DFT results

Ru at the Σ9 (114)[1-10] symmetric tilt grain boundary in fcc Rh, most stable site, one solute atom per 1.23 nm²
functional: r2SCAN meta-GGA
nearest Rh neighbour distance from the Ru solute: 2.54 Å
Bader partial charge of the Ru impurity atom: 0.24 e
V$_{Vor}$(Ru solute): 13.9 Å3